CuGaCl4 [Cmmm], 2 GPa by MS2 (remark: doubtful) → hole mass (harmonic mean over directions) 2.195 m_e
Y2ScInN4 [Cm] by GGA-PBE → hole mass (harmonic mean over directions) 0.552 m_e
Ga3Se2S [Cm] by DFT-LDA → hole mass (harmonic mean over directions) 0.234 m_e
LiNbO3-type LiTaO3 by GGA-PBEsol (remark: doubtful) → hole mass (harmonic mean over directions) 1.830 m_e
Mg2SiGeO6 [Cm] by GGA-PBE (remark: doubtful) → hole mass (harmonic mean over directions) 2.432 m_e
ordered W0.5Mo0.5O3 [Pm], biaxial ε_∥ = -3%, (001) plane by rVV10 (remark: doubtful) → hole mass (harmonic mean over directions) 1.666 m_e, energy relative to the unstrained cell 22.15 meV/atom
Al5B2P7 [R3m] by GGA-PBEsol → hole mass (harmonic mean over directions) 0.345 m_e
SnBr4 [P21/c], at 6 GPa by r2SCAN+D3(BJ) → hole mass (harmonic mean over directions) 0.714 m_e
Pb2TiZrO6 [Amm2] by GGA-PBEsol → hole mass (harmonic mean over directions) 0.537 m_e
ordered Ge1.5Si1.5N4 [C2], -1.2% [001] uniaxial strain by DFT-LDA (remark: doubtful) → hole mass (harmonic mean over directions) 1.323 m_e
matlockite-type SrFCl, under uniaxial strain of +3% in the [100] direction, other dimensions fixed by GGA-PBEsol → hole mass (harmonic mean over directions) 1.462 m_e, energy relative to the unstrained cell 4.213 meV/atom, uniaxial stress, positive in tension 2.552 GPa
CuP2 [P2_1/c] by r2SCAN meta-GGA (remark: doubtful) → hole mass (harmonic mean over directions) 0.414 m_e
Sr2ZrTiO6 [Pmm2] by WC (remark: doubtful) → hole mass (harmonic mean over directions) 1.348 m_e
SnSi2N4 [Imma] by r2SCAN+rVV10 → hole mass (harmonic mean over directions) 0.635 m_e
InGa3Al2As6 [C2], +1.8% [001]/[010] shear strain by GGA-PBE → hole mass (harmonic mean over directions) 0.092 m_e, energy relative to the unstrained cell 1.170 meV/atom, shear stress 0.846 GPa
Sc2In2GaN5 [R3m], biaxial ε_∥ = -0.5%, (0001) plane by GGA-PBEsol → hole mass (harmonic mean over directions) 0.450 m_e, energy relative to the unstrained cell 0.849 meV/atom, mean in-plane stress, positive in tension -2.307 GPa